DFT results

HSE06 gives V substituting for Hf (site 1 of 2) in Hf3ZrO8 [C2/m] (1 in 12) a theoretical largest spacing between adjacent energy levels near the Fermi level of 3.229 eV, a theoretical energy gap between occupied and unoccupied states of 3.229 eV, a M_tot per cell of 1 Bohr magnetons and a largest local magnetic moment (spin contribution) of 0.881 Bohr magnetons.

rVV10 predicts that H4MnPO5F [P-1] has a theoretical largest spacing between adjacent energy levels near the Fermi level of 2.231 eV and a theoretical energy gap between occupied and unoccupied states of 2.231 eV.

DD-r2SCANH predicts that Cd2SnO4 [Pbam] has a theoretical largest spacing between adjacent energy levels near the Fermi level of 2.805 eV and a theoretical energy gap between occupied and unoccupied states of 2.805 eV.

BEEF-vdW predicts that the point defect Cl_Te in cubic magnesium telluride (MgTe) [F-43m] (sublattice concentration 1/16) has a theoretical largest spacing between adjacent energy levels near the Fermi level of 2.225 eV and a theoretical energy gap between occupied and unoccupied states of 0.000 eV. Measurements on undoped MgTe (zincblende, F-43m) find a band gap of 3.4 eV (direct, low temperature).